Computed values

Sc2CoGa (Fm-3m); HSE06 (remark: not the ground state); density of states N(E) averaged over approximately EF ± 0.4 eV 0.359 states/eV per atom; DOS spin polarization near EF 0.18 %; maximum local spin moment 1.893 μB